First-principles data

CdSn7O8 (space group P4mm) / r²SCAN+D3(BJ) / mean density of states in a window of roughly ±0.4 eV centred on EF: 0.127 states/eV per atom
KBaMo6Te6 (space group P-6) / r²SCAN-L / ΔEf: -0.64 eV/atom
(11-20)-oriented NiCuAl3 surface (space group R3m), film thickness 6.9 Å / LDA (remark: doubtful: it includes the strain energy of another functional's geometry) / γ_surf: 1.52 J/m^2
Ca3Sn (space group P63/m), (10-11) surface, 12.4 Å film / GGA-PBEsol / γ_surf: 0.86 J/m^2
Sc3NiAu2 (space group P4/mmm), Cu dopant on an Au site (Cu_{Au}), on 1 of 8 sublattice sites / r²SCAN / a: 3.274 Å / cell length c: 10.03 Å / average bond length at the dopant site (14 nearest neighbors): 3.054 Å / per-atom volume change ΔV/V0: -1.031 %
wurtzite ZnO (space group P63mc), Te substituting for Zn, 1 in 18 / BEEF-vdW / energy of substitution: 4.12 eV
NbRh (space group Pmma), Pt dopant on a Rh site (Pt_{Rh}) (site 2 of 2), on 1 of 12 sublattice sites / r²SCAN / mean density of states in a window of roughly ±0.4 eV centred on EF: 0.821 states/eV per atom
Zr4C2O (space group C2/m) / mBEEF (remark: doubtful: it includes the strain energy of another functional's geometry) / ΔEf: -1.42 eV/atom
ScPd2Cu (space group Fmmm) / r²SCAN / mean density of states in a window of roughly ±0.4 eV centred on EF: 0.310 states/eV per atom
brownmillerite-type Ca2Al2O5, Na dopant on an Al site (Na_{Al}) (4-fold site), on 1 of 8 sublattice sites / HSE06 / calculated largest gap near EF: 3.296 eV / calculated energy separation between the highest filled and lowest empty states: 1.263 eV / largest local spin magnetic moment μ_spin: 0.622 μB
Mg3Zn4O7 (space group C2/m) / r²SCAN+D3(BJ)-ATM / calculated largest gap near EF: 2.945 eV / calculated energy separation between the highest filled and lowest empty states: 2.945 eV
RhZn7 (space group Fm-3m), neutral C interstitial, 32-atom cell, Zn-rich / GGA-PBEsol (remark: doubtful) / formation enthalpy: 2.95 eV